1. cubic diamond (carbon), Tc_{C} center, charge 0, spin 1/2, about D2d symmetry, nucleus: Tc with 12 C at 1.83 to 2.59 Å, part of the defect and with the most spin: hybrid DFT (HSE06) (remark: not checked against measurements) e²qQ/h of ⁹⁹Tc -44.7 MHz, EFG asymmetry (Vxx − Vyy)/Vzz 0.00
2. InGaZnO4 (P2/m), Tc on Ga's site, Ga and Zn ordered in rows, charge 0, spin 2, about Cs symmetry, nucleus: Tc with 5 O at 2.00 to 2.20 Å, part of the defect and with the most spin: hybrid DFT (HSE06) (remark: not checked against measurements) e²qQ/h of ⁹⁹Tc 15.4 MHz, EFG asymmetry (Vxx − Vyy)/Vzz 0.69
3. monoclinic HfO₂, technetium on the hafnium site, charge -2, spin 1/2, about C1 symmetry, nucleus: Tc with 6 O at 2.07 to 2.33 Å, part of the defect and with the most spin: PBEsol on HSE06 geometries (remark: not checked against measurements; the sign means little, as η is near 1) e²qQ/h of ⁹⁹Tc 24.0 MHz
4. tetragonal germanium oxide, Tc_{Ge} center, charge 0, spin 3/2, about D2h symmetry, nucleus: Tc with 6 O at 1.97 to 1.98 Å, part of the defect and with the most spin: PBEsol on HSE06 geometries (remark: not checked against measurements) e²qQ/h of ⁹⁹Tc -15.8 MHz
5. α-aluminium oxide, Tc_{Al} center, charge +1, spin 3/2, about C3 symmetry, nucleus: Tc with 6 O at 1.96 to 2.00 Å, part of the defect and with the most spin: r2SCAN on HSE06 geometries (remark: not checked against measurements) e²qQ/h of ⁹⁹Tc -2.72 MHz